PbNi₂SnO₆ (space group R3, rhombohedral) by r2SCAN+U → volume 11.5 Å³ per atom
(21̄1̄3) V₁₂Cu₃Ga₄AlN₄ surface (space group R3, rhombohedral) by r2SCAN → surface energy 2.66 J/m²